With r²SCAN+rVV10, we obtain for Sr(OCN)2 (Fdd2) a net magnetic moment μ of 0.00 μB/atom.